First-principles data

[r2SCAN+rVV10 on rescaled PBEsol geometries] RuAl (ruthenium aluminide) in Pm-3m, (6 5 -1) face, stepped surface with (110) terraces, unreconstructed (remark: not checked against measurements; run without spin, though a magnetic state lies lower): surface energy = 2.88 J/m2
[LAK with a full core hole on r2SCAN geometries] a-In–Ga–Zn–O with cation ratio In:Ga:Zn = 1:2:1, O atom (neighbours Ga at 1.82 Å (which has 4 O), Ga at 1.96 Å (6 O), Zn at 1.97 Å (5 O)), pristine structure from quench run 3, 1 eV line broadening, absolute energy scale set by the measured peak of ZnO (remark: such values missed their lab check; a learned potential made the glass): onset of the O K-edge absorption (where the cross-section reaches 0.25 Mb) = 532.32 eV, centroid of the O K-edge absorption (over 528 to 548 eV) = 538.59 eV, peak energy of the O K-edge absorption (1st of 3 peaks) = 535.2 eV, peak energy of the O K-edge absorption (2nd of 3 peaks) = 538.1 eV, peak energy of the O K-edge absorption (3rd of 3 peaks) = 543.1 eV
[ωB97X-D3(BJ)] gaseous Zr(HCOO)F3: dipole moment = 2.90 D
[DFT (r2SCAN)] SrAu2Al2 in P4/nmm: lattice constant a = 4.487 Å, lattice constant c = 10.550 Å
[rev-vdW-DF2 on r2SCAN+rVV10 geometries] one Rh atom on free-standing monolayer 1H-WS2 with one W vacancy (remark: the same calculation in r2SCAN+rVV10 missed its lab check): binding energy (at its deepest site, against the free atom, positive if bound) = 8.90 eV, energy relative to the free atom (at the transition state for passing through) = -5.25 eV, energy relative to an adatom on the pristine sheet (at its deepest site) = -5.91 eV, energy relative to an adatom on the pristine sheet (at the transition state for passing through) = -2.26 eV
[DFT (r2SCAN)] BaOs4Sb12 in Im-3: lattice constant a = 9.404 Å [measured: a = 9.335 Å (filled skutterudite)]
[ωB97M-V/SMD//B3LYP-D4 with no outer waters] [CdCl3(H2O)3]⁻ dissolved in water, distorted octahedral structure, 2S + 1 = 1: intrinsic atomic orbital charge on Cd = 1.46 e, mean intrinsic atomic orbital charge per Cl ligand = -0.84 e, mean intrinsic atomic orbital charge per water ligand = 0.02 e, intrinsic atomic orbital charge on the most positive H = 0.417 e
[RPBE on r2SCAN+rVV10 geometries] Al single atom on a free-standing 1H-MoSe2 monolayer with a single O-for-Se substitution in the top Se layer (remark: not checked against measurements): barrier to pass through the sheet from where it lands (from above) = 2.91 eV, barrier to pass through the sheet from where it lands (from below) = 2.23 eV
[PBEsol (partly with r2SCAN force constants) + T-matrix] zinc-blende AlP in F-43m, interstitial H, charge +1 (remark: not checked against measurements; the defect's scattering is probably a little low; a weak resonance can come from the cell's size; rough, as an atom is too loosely held to be harmonic; rough, as it relaxed to another structure than r2SCAN's; that move may be an artifact of one k-point): resonant phonon-scattering frequency = 1.9 THz
[r2SCAN+rVV10] α-cristobalite SiO2(101) with 4.9 single silanols per nm², band of the skeletal bend at N bonded to two C and Hf (mixed with the Hf-N stretch of N bonded to two C and Hf; rock of CH3 bonded to N; one mode per cell) at the reacting site before the step O-Hf(C5H5)(NMe2)2* → O-HfH(C5H5)(NMe2)* + MeN=CH2 (earlier: HfCp(NMe2)3 binds at O-H and loses NMe2 as HNMe2), 1.6 nm² cell (remark: such values missed their lab check in r2SCAN+rVV10): harmonic wavenumber = 498 cm-1, harmonic wavenumber with D in place of H = 438 cm-1
[transition-state theory on rev-vdW-DF2//r2SCAN+rVV10] bare Pt(111), reaction Hf(OtBu)4 → Hf(OtBu)3* + OtBu* (Hf(OtBu)4 = tetrakis(tert-butoxo)hafnium), 1.67 nm² cell, gas at 10 Pa (remark: this method missed its lab check on sticking probabilities; its electronic state is in doubt; the product can fall back, so it assumes a further step that takes 1 s; the saddle may be that of another motion; with estimated vibrations): log10 of the net rate per site in s⁻¹, ignoring competing reactions (150 °C) = 0.0, log10 of the net rate per site in s⁻¹, ignoring competing reactions (250 °C) = -0.2, log10 of the net rate per site in s⁻¹, ignoring competing reactions (350 °C) = -2.6, log10 of the net rate per site in s⁻¹, ignoring competing reactions (450 °C) = -4.8
[optB88-vdW//rev-vdW-DF2] reaction MoCl* → Mo* + Cl* on Mo/Si-terminated tetragonal MoSi2(110) (remark: the same calculation in rev-vdW-DF2 missed its lab check): activation barrier from the adsorbed reactant = 0.85 eV
[DFT (r2SCAN)] diamond cubic Si in Fd-3m, interstitial Mg, in its lowest form at each charge: relaxation volume (charge +2, Fermi level at the valence band top) = 14.1 Å³, relaxation volume (charge +2, Fermi level at the conduction band bottom) = 8.4 Å³, slope of the formation energy with tensile biaxial strain in the (001) plane (charge +2, Fermi level at the valence band top) = -108 meV/%, slope of the formation energy with tensile strain under uniaxial stress along [110] (charge +2, Fermi level at the valence band top) = -51 meV/%
[rev-vdW-DF2] transition state of nitrogen in-diffusion at the (111) surface of aluminum, between the most stable adsorbed and absorbed (≤ 2.15 Å deep) states of N, at 2.0 atoms/nm²: height of N above the clean surface's top atoms = -0.91 Å, distance from N to the nearest Al = 1.90 Å, Bader charge of N = -2.50 e
[r2SCAN+rVV10] rock-salt GaN co-doped with 8.33 at.% Mg and 8.33 at.% Ti (cation basis), 0 GPa, Ga40Mg4Ti4N48 quasirandom supercell, single configuration: effective coordination number of N = 5.9, mean bond length of N = 2.108 Å
[RPBE//rev-vdW-DF2] reaction SiCH2CHCH2* → CH2CHCH2* + Si* on Si-terminated MnP-type RhSi(011) (axes b < a < c) (remark: not checked against measurements): reaction energy (each species adsorbed separately) = 0.04 eV
[hybrid DFT (HSE06)] zinc substituting for hafnium near the interface of amorphous HfO2 on amorphous InGaZn4O7, layer: amorphous HfO2, distance from interface 1: 1.0 Å, bonded atoms: 5 O (remark: one site in one model): net spin moment (charge state +1) = 1 μB, length of the Zn atom's shortest bond, to O (charge state +1) = 1.958 Å, intrinsic atomic orbital (IAO) charge of the Zn atom (charge state +1) = 1.49 e, largest Hirshfeld spin of one atom, on O (charge state +1) = 0.58 μB
[transition-state theory with Eckart tunneling on PW6B95-D3(BJ)//ωB97X-D3(BJ)] gas-phase abstraction Pt(MeCp)(CH3)3 + H → Pt(MeCp)(CH2)(CH3)2 + H2 (remark: not checked against measurements): log10 of the rate constant in cm³ molecule⁻¹ s⁻¹ (100 °C, high-pressure limit) = -13.9, log10 of the rate constant in cm³ molecule⁻¹ s⁻¹ (200 °C, high-pressure limit) = -13.4, log10 of the rate constant in cm³ molecule⁻¹ s⁻¹ (300 °C, high-pressure limit) = -13.0, log10 of the rate constant in cm³ molecule⁻¹ s⁻¹ (400 °C, high-pressure limit) = -12.6
[B2GP-PLYP-D3(BJ)//ωB97X-D3(BJ)] gas-phase dissociative electron attachment e⁻ + BMe2(NCO) → BMe2 + NCO⁻ (remark: not checked against measurements): thermochemical threshold energy at 0 K = 2.34 eV
[hybrid DFT (HSE06)] silicon vacancy near the interface between SiO2 and Si0.75Ge0.25(001) strained to the Si lattice, 3.3 angstroms inside the Si0.75Ge0.25 from interface 2, at a site with 1 Ge and 3 Si bonds (remark: one site in one model; one charge is only metastable; the defect moves or rebonds away from this site; a nearby site is lower; a lower state of another sort isn't counted; not converged with the cell's size; this method missed its lab check): transition level above valence band of Si0.75Ge0.25 (+2/0) = -0.14 eV, transition level below conduction band of Si0.75Ge0.25 (+2/0) = 1.05 eV, transition level above valence band of amorphous SiO2 (+2/0) = 4.26 eV, transition level below conduction band of amorphous SiO2 (+2/0) = 3.21 eV
[r2SCAN+rVV10//rev-vdW-DF2] CH2CH2OH* → CHCH2OH* + H* on Co(0001) (remark: not checked against measurements): reaction energy (each species adsorbed separately) = -0.08 eV
[PBE0-D3(BJ)//ωB97X-D3(BJ)] the gas-phase silylation Ru(C2H5)Cp(CO)2 + Si2H6 → Ru(SiH3)Cp(CO)2 + SiH3CH2CH3 (remark: not checked against measurements; part of the path wasn't followed, so the barrier may be higher): activation enthalpy at 298 K (from separated reactants, singlet path) = 164.4 kJ/mol
[DD-PBE0 + transition-state theory with r2SCAN prefactors] interstitial H in amorphous In-Ga oxide (In:Ga = 1:5), 180-atom sample no. 7 (remark: a learned potential made the glass; the activation energy is too high, to judge by measurements): log10 of the defect's diffusivity in cm²/s (charge +1, at 100 °C) = -19.4, log10 of the defect's diffusivity in cm²/s (charge +1, at 200 °C) = -15.5, log10 of the defect's diffusivity in cm²/s (charge +1, at 300 °C) = -12.9, log10 of the defect's diffusivity in cm²/s (charge +1, at 400 °C) = -11.1
[PBEsol ΔSCF on r2SCAN+rVV10 geometries] clean monoclinic ZrO2(-111) surface, surface Zr atom (bonded to 6 O, and to N of the adsorbate; 0.8 Å below the adsorbate-free surface's top heavy atom; one of 2 alike) beside intact adsorbed Hf(NEtMe)4, adsorbate coverage of 0.75 per nm² (remark: its lab check passed, but had no case like this; its calibration, in a metal, may not carry over; less sure for a transition metal in a compound): core-level Zr 3d5/2 binding energy (from the vacuum level of the adsorbate-free surface, calibrated to one measured line) = 186.12 eV